According to a mean-field microkinetic model on optB88-vdW//rev-vdW-DF2 (worse than guessing on published processes), thermal ALD of Ru on Ru(0001) using RuOF4 and CO (doses: 10 Pa for 2 s then 100 Pa for 10 s, with 5 s purges) (remark: this model missed its lab check; the window has gaps; near this end, may be a numerical spike; near this end, the outcome rests on a by-product's vapour pressure, which is very unsure; near this end, growth may be false, as it's under a layer whose volatility is assumed) has a lowest temperature of the ALD window (scanned from 50 to 400 °C) of 150 °C.